[GGA-PBEsol] MnFe₇B₄ in Cmm2: density of states within about 0.4 eV of the Fermi energy = 0.933 states/eV per atom, spin polarization near the Fermi level = 2.04 %, maximum site-projected spin moment = 1.719 μB
[LAK] VMo₂NbO₈ in Pmmm, 12 GPa (remark: doubtful): density of states within about 0.4 eV of the Fermi energy = 0.551 states/eV per atom
[LDA] Nb2TiN3 in P2/m: density of states within about 0.4 eV of the Fermi energy = 0.477 states/eV per atom
[rev-vdW-DF2] W₂C in Pbcn, (001) plane strained biaxially by -2.4%: density of states within about 0.4 eV of the Fermi energy = 0.469 states/eV per atom
[vdW-DF] C₅Si₇ in P3m1, 4.5 GPa (remark: doubtful: the k-mesh, or the interpolation on it, may be too coarse): density of states within about 0.4 eV of the Fermi energy = 0.205 states/eV per atom
[WC] FeCoSi₄ in Fd3̄m: density of states within about 0.4 eV of the Fermi energy = 0.571 states/eV per atom
[GGA-PBEsol] W₃TiSi₈ in Immm: density of states within about 0.4 eV of the Fermi energy = 0.260 states/eV per atom
[GGA-PBEsol] WMnCo2P2 in Pmn21: density of states within about 0.4 eV of the Fermi energy = 0.754 states/eV per atom, spin polarization near the Fermi level = 0.97 %, maximum site-projected spin moment = 2.648 μB
[PBE+D3(BJ)] MoAsI in Pnma, +1% equibiaxial strain in (001), other strain components zero: density of states within about 0.4 eV of the Fermi energy = 0.605 states/eV per atom, strain-induced change in total energy = 2.237 meV/atom, ⟨σ_∥⟩ (tension positive) = 1.549 GPa
[GGA-PBEsol] Fe3C in Pnma, -0.75% biaxial strain in the (100) plane (remark: doubtful): density of states within about 0.4 eV of the Fermi energy = 0.911 states/eV per atom, ⟨σ_∥⟩ (tension positive) = -3.221 GPa
[GGA-PBE] Fe5TiO8 in R-3m (remark: not the ground state; doubtful): density of states within about 0.4 eV of the Fermi energy = 0.734 states/eV per atom, spin polarization near the Fermi level = -73.30 %
[PBE+D3(BJ)] Fe₃SeTe₂ in P4mm, +3% [100] uniaxial strain: density of states within about 0.4 eV of the Fermi energy = 0.736 states/eV per atom, spin polarization near the Fermi level = 7.19 %, maximum site-projected spin moment = 2.071 μB, strain-induced change in total energy = 3.481 meV/atom, σ (uniaxial, tension positive) = 1.899 GPa
[GGA-PBEsol] Hf2MoTiO8 in P-4m2: density of states within about 0.4 eV of the Fermi energy = 0.213 states/eV per atom, spin polarization near the Fermi level = 47.94 %
[GGA-PBE] CoPtAl₂ in Imm2 (remark: doubtful: the average over energy may be far from the value at the Fermi level itself, and can even change the other way): density of states within about 0.4 eV of the Fermi energy = 0.436 states/eV per atom
[rVV10] W₂MoN₃ in P3m1: density of states within about 0.4 eV of the Fermi energy = 0.717 states/eV per atom
[r²SCAN] Nb3Mo3Co7 in R3m, -1% uniaxial strain along [0001]: density of states within about 0.4 eV of the Fermi energy = 1.121 states/eV per atom, strain-induced change in total energy = 1.712 meV/atom, σ (uniaxial, tension positive) = -4.278 GPa
[GGA-PBE] MgFe₆Ga₆ in P6/mmm: density of states within about 0.4 eV of the Fermi energy = 0.497 states/eV per atom, spin polarization near the Fermi level = -27.83 %, maximum site-projected spin moment = 1.835 μB
[rev-vdW-DF2] GeBiGa₃Te₇ in P3m1: density of states within about 0.4 eV of the Fermi energy = 0.366 states/eV per atom
[GGA-PBEsol] LaMnZn2 in P4/mmm, spins alternating (001) planes: density of states within about 0.4 eV of the Fermi energy = 0.787 states/eV per atom, maximum site-projected spin moment = 3.391 μB, energy difference ΔE with respect to the ferromagnetically initialised state = 10.61 meV per Mn atom
[RPBE] Ta₂NbN₃ in P3, -0.8% [112̄0] uniaxial strain (remark: doubtful: the average over energy may be far from the value at the Fermi level itself, and can even change the other way): density of states within about 0.4 eV of the Fermi energy = 0.122 states/eV per atom
[GGA-PBEsol] Ga₄C in R3̄m, (0001) plane strained biaxially by -1%: density of states within about 0.4 eV of the Fermi energy = 0.238 states/eV per atom
[GGA-PBE] Ti₂CN in Cmmm, applied [100]–[010] shear of +1.5%: density of states within about 0.4 eV of the Fermi energy = 0.312 states/eV per atom, strain-induced change in total energy = 1.468 meV/atom, σ_shear = 3.153 GPa
[GGA-PBE] TaVS₅ in Pmm2: density of states within about 0.4 eV of the Fermi energy = 0.590 states/eV per atom, spin polarization near the Fermi level = 18.57 %, maximum site-projected spin moment = 0.581 μB
[r²SCAN] Ni2Pt2GeSi3 in Pm: density of states within about 0.4 eV of the Fermi energy = 0.265 states/eV per atom
[AM05] Ir₂Al₉ in P2₁/c: density of states within about 0.4 eV of the Fermi energy = 0.227 states/eV per atom
[LDA] CuSnO₂ in Pm: density of states within about 0.4 eV of the Fermi energy = 0.354 states/eV per atom
[vdW-DF-C09] Sb10Se3 in R-3m: density of states within about 0.4 eV of the Fermi energy = 0.175 states/eV per atom
[GGA-PBE] VNb₂TaO₈ in P2/m, -1% [100] uniaxial strain (remark: doubtful): density of states within about 0.4 eV of the Fermi energy = 0.462 states/eV per atom, spin polarization near the Fermi level = 33.20 %, maximum site-projected spin moment = 1.928 μB, strain-induced change in total energy = -36.74 meV/atom
[SCAN] Hf₂ZrNbO₈ in Amm2, +1.5% [100] uniaxial strain (remark: doubtful): density of states within about 0.4 eV of the Fermi energy = 0.304 states/eV per atom
[optB88-vdW] Ta₃NbS₁₀ in P4mm: density of states within about 0.4 eV of the Fermi energy = 0.457 states/eV per atom
[GGA-PBE] V₂TaNbO₈ in Immm: density of states within about 0.4 eV of the Fermi energy = 0.512 states/eV per atom, spin polarization near the Fermi level = 87.72 %, maximum site-projected spin moment = 1.678 μB
[vdW-DF-cx] Hf₆NbC₄N₃ in R3m: density of states within about 0.4 eV of the Fermi energy = 0.213 states/eV per atom